DFT results

At the MACE-MPA-0+D3(BJ) (machine-learned potential) level, gadolinium aluminate (R-3c) (uniaxially strained by +1% along [1-100]) shows a strain energy per atom of 0.952 meV per atom and a longitudinal stress in uniaxial tension (+) or compression (−) of 2.950 GPa.